r2SCAN run on Sn4GaMg4 (I4/mmm, #139) finished: E_f = -0.01 eV/atom
r2SCAN run on MgHf2Ir3 (P4/mmm) finished: E_f = -0.89 eV/atom
r2SCAN run on Ga3In7 (P-1, #2) finished: E_f = 0.04 eV/atom
r2SCAN+rVV10 run on Rb2N3Br (P4/mbm, #127) finished: E_f = -0.83 eV/atom
r2SCAN run on GaCo5B2 (Immm, #71) finished: E_f = -0.11 eV/atom
r2SCAN run on PtIr2La6 (P-31m, #162) finished: E_f = -0.73 eV/atom
r2SCAN run on kappa-phase FeMo4Zr9 finished: E_f = -0.04 eV/atom
r2SCAN run on TiN (R3m, #160) finished: E_f = -1.84 eV/atom; vs experiment: TiN (face-centred cubic, Fm-3m): formation enthalpy = -336.6 kJ/mol (298 K)
r2SCAN+rVV10 run on Au2Ca6NS (P21/c, #14) finished: E_f = -1.03 eV/atom
r2SCAN+U+rVV10 run on TiNaRb2Br6 (C2/m, #12) finished: E_f = -1.76 eV/atom
r2SCAN run on Sr3Ta5O15 (P4/mbm) finished: E_f = -3.25 eV/atom
r2SCAN+rVV10 run on C18H20N4O8 (P-1, #2) finished: E_f = -0.40 eV/atom
r2SCAN+rVV10 run on RuBr4F6 (P21/c) finished: E_f = -1.23 eV/atom
r2SCAN run on Sn4Rh2EuCa (Amm2, #38) finished: E_f = -0.71 eV/atom
r2SCAN run on Hf3NiCu2 (Cmmm) finished: E_f = -0.19 eV/atom
r2SCAN+rVV10 run on SnPtS3 (Pnma, #62) finished: E_f = -0.44 eV/atom
r2SCAN run on GaIrNiSc (I-4m2, #119) finished: E_f = -0.70 eV/atom
r2SCAN run on Sn6Zn3Ca2 (Cmcm, #63) finished: E_f = -0.29 eV/atom
r2SCAN run on Zn3Pd4Ca2 (Cmce, #64) finished: E_f = -0.66 eV/atom
r2SCAN run on InAu8Ag3 (P2/m, #10) finished: E_f = -0.09 eV/atom
r2SCAN+U run on V6MgO15 (Cm, #8) finished: E_f = -2.40 eV/atom
r2SCAN run on CaY2Ru (P4/mmm) finished: E_f = -0.21 eV/atom
r2SCAN run on Ti2BiRbO6 (C2/c, #15) finished: E_f = -2.58 eV/atom
r2SCAN+rVV10 run on RhRuSb6 (C2/m, #12) finished: E_f = -0.29 eV/atom